{"formula": "stishovite (silicon(IV) oxide)", "case": "at a pressure of 4 GPa", "xc": "rSCAN", "enthalpy relative to the P63/mmc structure [meV/atom]": -103.9}